Q: What does DFT-PBEsol give for Pd_Co in cubic CoSi (P2_13, cubic) (remark: not checked against measurements)?
A: The formation energy relative to that of Pd's most stable site (extreme Co-rich limit, where a native defect costs no energy) is 0.59 eV, the formation energy relative to that of Pd's most stable site (extreme Si-rich limit, where a native defect costs no energy) is 0.00 eV and the formation energy relative to that of Pd's most stable site (chemical potentials midway between their two extremes) is 0.00 eV.

Task: estimate the DFT-PBEsol result for Pd_Al in tetragonal CuAl2 (I4/mcm, tetragonal) (remark: not checked against measurements).
Answer: formation energy relative to that of Pd's most stable site (extreme Cu-rich limit, where a native defect costs no energy) 0.04 eV, formation energy relative to that of Pd's most stable site (extreme Al-rich limit, where a native defect costs no energy) 1.37 eV and formation energy relative to that of Pd's most stable site (chemical potentials midway between their two extremes) 0.71 eV